Calculated properties

formula & space group & theory & cell volume per atom [A^3/atom] \\
\hline
ZnCrF5 & C2/c & r²SCAN+U & 12.1 \\